r²SCAN+rVV10 predicts that KIrH2Cl8 (space group P-1) has a maximum spin moment within an atomic sphere of 0.85 Bohr magnetons.
r2SCAN predicts that TiNb2V (space group P4/mmm, No. 123) has an average interband ε₂ between 800 and 2500 nm of 48.
r²SCAN+U+rVV10 gives CsAgVBr6 (space group C2, No. 5) a principal component of the electric field gradient at the cesium site of -5.82 ×10²¹ V/m², a Cs-site field-gradient asymmetry parameter of 0.11, a size of the Cs NMR quadrupolar coupling CQ of 0.483 MHz, a maximum cesium nuclear quadrupole resonance (NQR) frequency of 0.103 MHz, a principal component of the electric field gradient at the silver site of -5.58 ×10²¹ V/m² and an Ag-site field-gradient asymmetry parameter of 0.14.
r2SCAN gives ZrTaPd4 (space group Cmmm, No. 65) a principal component of the electric field gradient at the zirconium site of 2.20 ×10²¹ V/m², a Zr-site field-gradient asymmetry parameter of 0.37, a size of the Zr NMR quadrupolar coupling CQ of 9.35 MHz, a maximum zirconium nuclear quadrupole resonance (NQR) frequency of 2.73 MHz, a principal component of the electric field gradient at the tantalum site of 2.07 ×10²¹ V/m² and a Ta-site field-gradient asymmetry parameter of 0.80.
r²SCAN + spin-orbit coupling gives CoPd12Zn3 (space group P4/mmm, No. 123) a MAE/V of 0.36 MJ/m³, a magnetocrystalline anisotropy energy of 0.52 meV per magnetic atom and a spin magnetisation of 0.17 T.
r2SCAN gives BaMgIn2Ga (space group I-4m2, No. 119) a principal component of the electric field gradient at the gallium site of -2.95 ×10²¹ V/m², a Ga-site field-gradient asymmetry parameter of 0.00, a size of the Ga NMR quadrupolar coupling CQ of 12.2 MHz and a maximum gallium nuclear quadrupole resonance (NQR) frequency of 6.09 MHz.
r²SCAN+rVV10 predicts that CsK2Sn2Cl7 (space group Imm2, No. 44) has a number of electrons in occupied 5p states per Cs atom of 6.0, a barycentre of the filled part of the Cs 5p band referenced to the valence band edge Ev of -7.80 eV, a number of electrons in occupied 3p states per K atom of 6.0, a barycentre of the filled part of the K 3p band referenced to the valence band edge Ev of -12.80 eV, a number of electrons in occupied 5s states per Sn atom of 1.9 and a barycentre of the filled part of the Sn 5s band referenced to the valence band edge Ev of -5.08 eV.
r²SCAN+U shifted to the HSE06 gap predicts that Ba3SrCo4O12 (space group Pmm2) has a refractive index n along [100] at λ = 589 nm of 2.74, an index of refraction along b at a wavelength of 589 nm of 2.36 and a refractive index nc at 589 nm of 2.37.